Simulation summary

PBEsol (partly with r2SCAN force constants) + T-matrix and Boltzmann transport run on beta-gallia, Be substituting for Ga, 1 × 10²⁰ defects per cm³ on tetrahedral gallium sites, each of charge +1, excluding scattering by free electrons and holes (remark: the same calculation in r2SCAN missed its lab check on dopants that give free carriers; the defect's scattering is probably a little low; the longest shear waves are probably too slow) finished: mean phonon-defect scattering rate from the force-constant change alone (1 THz) = 1.3 ns⁻¹
r2SCAN + T-matrix and Boltzmann transport run on ZnInGaO4 (R3m), Er on In's site, ordered model, neutral, 1e20 defects/cm³ (remark: this method missed its lab check; the real, disordered material conducts heat much less well) finished: mean phonon-defect scattering rate from the force-constant change alone (1.5 THz) = 0.093 ns⁻¹
HSE06 (partly with r2SCAN force constants) + T-matrix and Boltzmann transport run on 4H-silicon carbide, Zn substituting for Si, 4H, hexagonal Si site, charge state -1, 1 unpaired electron, defect concentration 1×10²⁰ cm⁻³, free-carrier scattering neglected (remark: the same calculation in r2SCAN missed its lab check on dopants that give free carriers; the defect's scattering is probably a little low; leaves out scattering by the defect's spin or reorientation; rough, as its electronic state depends on the k-points) finished: mean phonon-defect scattering rate from the force-constant change alone (2 THz) = 0.30 ns⁻¹, mean phonon-defect scattering rate from the force-constant change alone (3 THz) = 1.6 ns⁻¹, mean phonon-defect scattering rate from the force-constant change alone (4 THz) = 5.3 ns⁻¹, mean phonon-defect scattering rate from the force-constant change alone (6 THz) = 44 ns⁻¹, mean phonon-defect scattering rate from the force-constant change alone (8 THz) = 150 ns⁻¹, mean phonon-defect scattering rate from the force-constant change alone (12 THz) = 100 ns⁻¹